Within HSE06-D3(BJ)//r²SCAN+rVV10, the reaction CH2CH(CH3)2* → H* + CH2C(CH3)2(g) (β-hydride elimination; the group's β H atom goes to a surface Si atom that is two bonds from its site) at the two atoms of one dimer (Si-CH2CH(CH3)2 and Si-H) on otherwise clean Si(001)-2×1 (2.36 nm² cell) (remark: not checked against measurements; a state with two lone dangling bonds may have a lower, spin-polarized form) is found to have a reaction energy ΔEr to the isolated products of 1.91 eV, a reaction energy ΔE before by-product desorption, products adsorbed of 0.95 eV and a product desorption energy of 0.96 eV.
The reaction Hf(OtBu)4 → Hf(OtBu)3* + OtBu* (Hf(OtBu)4 = tetrakis(tert-butoxo)hafnium) at a full inhibitor layer of acetylacetone (enol) (bound by Hacac → C5H7O2* + ½ H2; 2.5 per nm²), less one molecule per cell, on pristine Ru(0001) (1.57 nm² cell) was studied in rev-vdW-DF2//r²SCAN+rVV10 (remark: not checked against measurements), where its adsorbed-product state energy with respect to the isolated reactants equals -0.22 eV.
decomposition of adsorbed AlH(CH3)2Br to adsorbed AlH(CH3)Br and adsorbed CH3 on Al/Sc-terminated Al3Sc(111) was studied in rev-vdW-DF2 (remark: this method puts whole depositions too far uphill), where its reaction energy at infinite separation of the adsorbed species equals -0.02 eV.
Ta(CH3O)3* → Ta(CH3O)2* + CH3O* on the N-terminated ε-TaN(10-11) surface was studied in RPBE//rev-vdW-DF2 (remark: this method puts whole depositions too far uphill), where its reaction energy at infinite separation of the adsorbed species equals -0.51 eV.
Al–F bond cleavage (Al(CH3CH(CH2)CH3)2F* → Al(CH3CH(CH2)CH3)2* + F*) on the Al/Ni termination of NiAl(110) was studied in optB88-vdW//rev-vdW-DF2 (remark: this method puts whole depositions too far uphill), where its reaction energy at infinite separation of the adsorbed species equals 0.64 eV.
The reaction Si-Si + H2O → Si-OH + H-Si of one molecule with one Si-Si bond in Si40O70 model of amorphous SiOₓ with x = 1.75 (at one 2.35 Å bond picked for a low product and as typical, with the attacked Si bonded to 3 O and 1 Si, and the leaving Si to 3 O and 1 Si at angles of 102°, 103° and 132° to the bond) was studied in r²SCAN on r²SCAN+rVV10 geometries (remark: the same calculation in r2SCAN+rVV10 missed its lab check on reaction energies; the glass is a bond-switching model), where its ΔE_rxn (vs. free molecule + empty glass, negative = favourable) equals -0.56 eV.
the reaction SiH3N(C(CH3)(NCH3))(CH3)* → Me-amd* + SiH3* on Ru/Si-terminated CsCl-type RuSi(110) (Me-amd: N,N'-dimethylacetamidinate) was studied in rev-vdW-DF2 (remark: not checked against measurements), where its reaction energy at infinite separation of the adsorbed species equals -0.19 eV.
the dissociation of adsorbed MoOI into adsorbed MoI and O on Mo(110) was studied in optB88-vdW//rev-vdW-DF2 (remark: this method puts whole depositions too far uphill), where its reaction energy at infinite separation of the adsorbed species equals -0.13 eV.
Within rev-vdW-DF2, the surface reaction CH2CNCH2_ads → CH2N_ads + CH2C_ads at the Al-terminated (001) surface of θ-CuAl2 (remark: not checked against measurements; the surface itself rearranges) is found to have a reaction energy at infinite separation of the adsorbed species of 0.06 eV.
Within rev-vdW-DF2, decomposition of adsorbed Co(CH2CHCH)(CO)3 to adsorbed Co(CO)3 and adsorbed CH2CHCH on Co/Si-terminated CoSi(100) (remark: this method puts whole depositions too far uphill) is found to have a reaction energy at infinite separation of the adsorbed species of -0.88 eV.
Within ωB97M-V//r²SCAN+rVV10 with a CCSD(T) cluster correction, the reaction BuSH → SBu* + H* (by S-H scission, opening one of the surface's Si-O bonds; BuSH = butanethiol) on dried a-SiO2 with strained, exposed Si sites and 1.4 free OH/nm² (1.45 nm² cell) (remark: not checked against measurements; one patch of a glass that a learned potential made; the slab has a lower form) is found to have an adsorbed-product state energy with respect to the isolated reactants of -1.96 eV.
dissociation of adsorbed CH2NH2 into CH2NH* and H* on Si-terminated Mo3Si(110) was studied in optB88-vdW//rev-vdW-DF2 (remark: not checked against measurements), where its reaction energy at infinite separation of the adsorbed species equals 0.42 eV.
Within optB88-vdW//rev-vdW-DF2, the reaction Hf(N(CH3)2)(Cp)* → Hf(Cp)* + N(CH3)2* on Si-terminated HfSi(210) (axes b < c < a) (remark: this method puts whole depositions too far uphill) is found to have a reaction energy at infinite separation of the adsorbed species of 1.02 eV.
Within r²SCAN+rVV10//rev-vdW-DF2, the reaction AlH(CH3)2Br* + TiBr3* → Al(CH3)2Br* + TiHBr3* on Al-terminated Al3Ti(110) (remark: this method puts whole depositions too far uphill; may include the slab's own magnetism; the program warned about an electronic state; an adsorbate has partly split) is found to have a reaction energy at infinite separation of the adsorbed species of -0.04 eV.
the reaction Rh(acac)(CO)* → Rh(CO)* + acac* on Rh(211) (acac: acetylacetonate) was studied in RPBE//rev-vdW-DF2 (remark: this method puts whole depositions too far uphill), where its reaction energy at infinite separation of the adsorbed species equals -0.19 eV.
Within rev-vdW-DF2, the dissociation of adsorbed CH2NH2 into adsorbed CH2NH and H on the Hf/N-terminated HfN(100) surface (remark: not checked against measurements; the program warned about an electronic state) is found to have a reaction energy at infinite separation of the adsorbed species of -0.05 eV.
The reaction Mo(C6H6)2 → C12H11Mo* + H* (by C-H scission, on the surface's metal atoms) at a full inhibitor layer of butanethiol (bound by BuSH → C4H9S* + ½ H2; 5.6 per nm²), less one molecule per cell, on bare TiN(100) (1.78 nm² cell) was studied in optB88-vdW//r²SCAN+rVV10 (remark: not checked against measurements; a spectator ligand has slipped on or left its metal; a structure isn't fully relaxed; other bonds change too; the inhibitors move aside, over an unknown barrier; the reference layer relaxed to a lower form), where its adsorbed-product state energy with respect to the isolated reactants equals 2.84 eV.
Within HSE06-D3(BJ)//r²SCAN+rVV10, the etch step (*Ge)GeF3 + HF(g) → *GeH + GeF4(g) (HF breaking the last Ge-Ge back bond; once the site has reacted with 2 HF) on (2×1)-reconstructed Ge(100) surface with each dimer atom capped by a single H (1.28 nm² cell) (remark: not checked against measurements; may include the relief of strain in an etched pit) is found to have a ΣE(isolated products) − ΣE(isolated reactants) of 0.54 eV, a reaction energy before product desorption (relative to isolated reactants) of 0.62 eV and a desorption energy of the gas-phase product of -0.08 eV.
The reaction Si-OH + HF → Si-F + H2O of one molecule with one Si-OH bond in non-crystalline SiO2 with 1 mol of OH per 6 mol of Si (simulation cell Si36O75H6) (at one 1.62 Å bond picked for a low transition state, with the attacked Si bonded to 4 O, and the leaving O to 1 H and 1 Si at an angle of 118° to the bond) was studied in PBE0-D3(BJ) on r²SCAN+rVV10 geometries (remark: the same calculation in r2SCAN+rVV10 missed its lab check on reaction energies; the glass is a bond-switching model), where its overall reaction energy from the separated molecule and glass to the reacted glass and gaseous by-product (negative if exothermic) equals -0.26 eV.
Within RPBE//rev-vdW-DF2, the elementary step SiCl2CH3* → CH3* + SiCl2* on Si-terminated RhSi(011) in the MnP structure (b < a < c setting) (remark: not checked against measurements) is found to have a reaction energy at infinite separation of the adsorbed species of -0.50 eV.
The reaction [C6H6N]* + MoO2Br2 → Br* + [C6H6N]MoO2Br at a full inhibitor layer of aniline (bound by aniline + OH* → C6H6N* + H2O; 4.5 per nm²) on a-Al2O3 with a surface OH coverage of 7.2 per nm² (1.11 nm² cell) was studied in optB88-vdW//r²SCAN+rVV10 (remark: not checked against measurements; one patch of a glass that a learned potential made; the slab has a lower form), where its ΔEr for non-interacting reactants going to non-interacting products equals 0.51 eV.
the reaction Ir(CH2CHCHCH2)(Cp)* + O* → Ir(CH2CHCHCH2)* + cyclo[CH(O)CHCHCHCH]* on Ir(211) was studied in RPBE//rev-vdW-DF2 (remark: this method puts whole depositions too far uphill), where its reaction energy at infinite separation of the adsorbed species equals -1.24 eV.
the reaction MoO2(NH3)Br2* → MoO2(HBr)(NH2)Br* on Mo/N-terminated β-Mo2N(001) was studied in r²SCAN+rVV10//rev-vdW-DF2 (remark: this method puts whole depositions too far uphill), where its reaction energy at infinite separation of the adsorbed species equals 1.49 eV.
The reaction Mo(PhEt)2 → Mo(PhEt)* + PhEt (Mo(PhEt)2 = bis(ethylbenzene)molybdenum) on a-TiO2 with a surface OH coverage of 4.1 per nm² (1.46 nm² cell) was studied in r²SCAN+rVV10 (remark: not checked against measurements; one patch of a glass that a learned potential made), where its ΔEr for non-interacting reactants going to non-interacting products equals -0.40 eV.